First-principles data

SevenNet-0+D3(BJ) (machine-learned potential) predicts that Cd2SSe (R3m) (+1% biaxial strain in the (0001) plane) has a V/N of 27.2 Å³/atom.

SevenNet-l3i5 (machine-learned potential) predicts that TaTiNb<sub>2</sub>Cu<sub>4</sub> (P4mm) has a V/N of 15.0 Å³/atom.

MACE-MPA-0 (machine-learned potential) gives ZrTi<sub>3</sub>O<sub>8</sub> (C222) (+1.5% strain applied along the [010] axis) a V/N of 12.7 Å³/atom.

vdW-DF gives SnZnO<sub>2</sub> (P4mm) a V/N of 18.1 Å³/atom.